r2SCAN meta-GGA predicts that rhombohedral Li3AlF6 in R-3, #148 has a V/N of 9 A^3/atom.
r2SCAN+rVV10 predicts that cubic Y3AlC in Pm-3m, #221 has a V/N of 23 A^3/atom.